First-principles data

Compound	Symmetry	System	Method	Remark	Result
triclinic Ge₄Se₃S	P1̄, no. 2	Zn(Ge) defect, an ordered alloy, on the 2i site with 1 S + 2 Se neighbours at a mean 2.53 Å	DD-RSH-CAM	-	nearest-neighbour distance d_NN of Zn (neighbour: S), charge 0 2.30 angstrom; displacement of Zn from the lattice site in charge state 0 0.76 angstrom; nearest-neighbour distance d_NN of Zn (neighbour: S), charge -2 2.54 angstrom; displacement of Zn from the lattice site in charge state -2 0.37 angstrom
SiO2 on Si3N4	-	O vacancy (charge 0; 0.4 Å into the amorphous SiO2 from the interface; nearest its centre are Si at 1.4 Å, Si at 1.4 Å and O at 2.3 Å) in a stack	PBEsol on HSE06 geometries	atoms' shifts narrowly missed their lab check; one small model of the interface	mean defect-induced chemical shift of the silicon 2p binding energy (initial state, 2 atoms at 3.7 Å from the defect centre) -0.02 eV; defect-induced Si 2p BE shift in the initial-state approximation (one atom, 3.8 Å from the defect center) 0.02 eV; defect-induced O 1s BE shift in the initial-state approximation (one atom, 3.8 Å from the defect center) 0.03 eV
Ge(100)-(2×1):H, one H per surface dimer atom	-	reaction Ge-H* + SiH(NMe2)3 → Ge-SiH(NMe2)2* + HNMe2 (ligand exchange on a hydrogen-ended surface), 1.28 nm² cell	r²SCAN+rVV10	not checked against measurements	adsorption energy before reaction (negative if bound) -0.57 eV; reaction energy from separated reactants to separated products -0.06 eV; reaction energy ΔE, separated reactants → adsorbed products (before desorption) 0.00 eV
amorphous In-Ga-Zn-O (In:Ga:Zn = 4:1:1)	-	O atom (bonded to 3 In and 1 Zn at 2.02 to 2.47 Å), defect-free, quenched sample 6	DFT-r2SCAN	such values missed their lab check; a learned potential made the glass	¹⁷O NMR quadrupolar coupling parameter C_Q 2.36 MHz; quadrupole asymmetry parameter η 0.77
In-Zn-O in the amorphous phase (In:Zn at. ratio 1:3)	-	O atom (bonded to 4 Zn at 1.95 to 2.30 Å), defect-free, quenched sample 6	HSE06 on r²SCAN geometries	such values missed their lab check; a learned potential made the glass	¹⁷O NMR quadrupolar coupling parameter C_Q 2.15 MHz
monoclinic ZrO₂	-	Si(Zr)-Ti(Zr) pair, charge -1, spin 1/2, about C1 symmetry, nucleus: Zr with 7 O at 2.06 to 2.29 Å, 3.34 Å from the atom with the most spin	PBEsol on HSE06 geometries	hardly checked against measurements for such a metal; the isotropic part lacks core polarization	b(⁹¹Zr) (axial hf coupling, A∥ = a + 2b) 0.56 MHz
hydroxylated α-cristobalite SiO₂(101) (single silanols, 4.9 OH/nm²)	-	gain peak (mostly the C-H stretch of CH bonded to two C and O) in the infrared difference spectrum (after less before, reacting groups only, field normal to the surface, 20 cm-1 line width) of the step O-HfCl3* + iPrOH → O-HfCl2(OiPr)* + HCl (earlier: HfCl4 binds at O-H and loses Cl as HCl), 1.6 nm² cell	r²SCAN+rVV10	such values missed their lab check in r2SCAN+rVV10; the product may have lower forms	harm. freq. 2998 cm^-1
binding of C₆H₅O₇³⁻ to [VO(H₂O)₅]²⁺ in water to give [VO(C₆H₅O₇)(H₂O)₂]⁻ and 3 H₂O	-	ligand, in any protonation state: citrate	PBE0-D3(BJ)/SMD//B3LYP-D4 with no outer waters	the same calculation in ωB97M-V/SMD missed its lab check; the method's mean absolute error on like measurements is 10.0 log units	log K for binding at 25 °C 32.1
clean (101̄0) surface of GaN	-	C atom (bonded to O and Co) of intact adsorbed CoCp(CO)2, coverage 1.01 per nm²	r²SCAN+rVV10	-	d(C–O) 1.17 angstrom; d(C–Co) 1.69 angstrom; vertical offset Δz from the highest non-H atom of the pre-adsorption surface 2.2 angstrom
monoclinic Ga₂O₃	-	S(O) defect, charge +3, spin 1/2, on the O site with 3 Ga at a mean 1.91 Å, about C1 symmetry, nucleus: O with 3 Ga at 1.86 to 1.98 Å, 2.7 Å from the atom with the most spin	r²SCAN on HSE06 geometries	this charge is never the stable one	oxygen-17 quadrupole coupling constant (QCC) 3.75 MHz; net spin within the atom's Voronoi cell 0.087 electrons
gas-phase reaction MoO2(acac)2 + Si(NH2)3 → MoO(acac)2 + Si(O)(NH2)3	-	second reactant: a molecular model of a K centre, which is a threefold Si with an unpaired electron; surface modeled: silicon nitride; acac: acetylacetonate	ωB97M-V//ωB97X-D3(BJ)	not checked against measurements; the pair has a much lower bound form, so the molecule may stay on the site instead	heat of reaction ΔH at 298 K -21.8 kJ mol⁻¹; ΔG of reaction at 100 °C and 1 bar -23.2 kJ mol⁻¹; ΔG of reaction at 200 °C and 1 bar -23.8 kJ mol⁻¹; ΔG of reaction at 300 °C and 1 bar -24.3 kJ mol⁻¹; ΔG of reaction at 400 °C and 1 bar -24.9 kJ mol⁻¹
the gas-phase dissociative ionization e⁻ + NbF4(OtBu) → NbF4⁺ + OtBu + 2 e⁻	-	-	B2GP-PLYP-D3(BJ)//ωB97X-D3(BJ)	not checked against measurements	thermochemical reaction threshold ΔE(0 K) 12.47 eV
otherwise clean AlN(10-10)	-	reaction NH3(g) + C2H5* → NH2* + C2H6(g) (exchange with a surface group; the molecule's H atom bonds to the surface group's C atom, and the rest of the molecule stays on the surface) at a surface Al atom, a neighbouring N bears H, 1.23 nm² cell	r²SCAN+rVV10	-	saddle-point distance R(H···C) of the bond formed in the reaction 1.26 angstrom; TS bond length of the scissile N-H bond 1.63 angstrom; TS bond length of the scissile Al-C bond 2.33 angstrom; lower bound on the imaginary frequency of the transition state 811 cm^-1
an O vacancy with added H near the interface of SiO2 on the polar faces of 4H-SiC	-	3.1 Å into the amorphous SiO2 from interface 1, the Si face, (0001), of 4H-SiC against SiO2	HISS	one site in one model; not checked against measurements	ΔE_rxn of passivation by atom exchange with molecular H₂ (< 0 if exothermic, mid-gap Fermi level in 4H-SiC) -0.69 eV
formation of [Ge(C₂H₃NO₂)(OH)₃]⁻ and 2 H₂O from [Ge(OH)₅]⁻ and C₂H₅NO₂ in water	-	ligand, in any protonation state: acetohydroxamate	DLPNO-CCSD(T)/CBS//B3LYP-D4 plus ωB97M-V/SMD solvation with no outer waters	not checked against measurements, and ωB97M-V/SMD's mean absolute error on binding constants is 9.3 log units	decadic logarithm of K_eq at 25 °C 9.2
Ti substituted for one Mo atom 2.3 Å beneath the Mo/Si-terminated tetragonal MoSi₂(110) surface	-	-	rev-vdW-DF2	this method missed its lab check on pure metals	substitution energy of Ti for Mo relative to bulk Ti and bulk Mo 0.18 eV; energy of segregation from the corresponding site 4.6 Å deep to this site (negative if favorable) -0.07 eV